At the DFT (PBEsol) level, Mn2Ge (P-62m) shows a formation energy of -0.04 eV per atom. At the vdW-DF-C09 level, ordered LaSi0.875Ge0.125 (Cm, No. 8) (remark: doubtful: it includes the strain energy of another functional's geometry) shows a formation energy of -0.77 eV per atom. According to HSE06 hybrid DFT, a 2D slab of Cu2CrSe4 (P-42m, No. 111) (1 layer) (remark: doubtful: it includes the strain energy of another functional's geometry) has a formation energy of -0.15 eV per atom. At the DFT (PBEsol) level, ordered Cd0.2Hg0.2Mg0.1Zn0.5Se (Pm, No. 6) shows a formation energy of -0.58 eV per atom. At the r2SCAN meta-GGA level, Li11MgNi4Ag2 (Cm, No. 8) shows a formation energy of 0.10 eV per atom. At the HSE06 hybrid DFT level, Cr2GaC (R3m) (remark: doubtful: it includes the strain energy of another functional's geometry) shows a formation energy of 0.37 eV per atom. At the HSE06 hybrid DFT level, Sc4Ir3Ag (R-3m) (remark: doubtful: it includes the strain energy of another functional's geometry) shows a formation energy of -0.98 eV per atom. At the PET-OMAD-S (machine-learned potential) level, ordered Hf0.25Ti0.75Se2 (P-3m1, No. 164) (remark: doubtful: it includes the strain energy of another functional's geometry) shows a formation energy of -1.17 eV per atom. At the DFT-LDA level, Sr2Si3 (Cmcm, No. 63) (remark: doubtful: it includes the strain energy of another functional's geometry) shows a formation energy of -0.53 eV per atom. According to RPA@r2SCAN, Ti4N (Cmmm, No. 65) has a formation energy of -0.77 eV per atom. At the DFT-LDA level, ordered BiSbS1.5Te1.5 (Pm, No. 6) (remark: doubtful: it includes the strain energy of another functional's geometry) shows a formation energy of -0.26 eV per atom. At the r2SCAN+D3(BJ) level, Y2Au2Bi (P4/mbm, No. 127) shows a formation energy of -0.91 eV per atom. At the r2SCAN meta-GGA level, Ti3AlO (Cmcm, No. 63) shows a formation energy of -1.40 eV per atom. According to PET-OMat-S (machine-learned potential), Hf3Mn2Ag (P4/mmm, No. 123) has a formation energy of -0.17 eV per atom. According to DFT (PBEsol), Au2In (I4/mcm, No. 140) has a formation energy of -0.13 eV per atom. According to HSE06 hybrid DFT, ordered SrCuSb0.75As0.25 (I4mm, No. 107) (remark: doubtful: it includes the strain energy of another functional's geometry) has a formation energy of -0.78 eV per atom.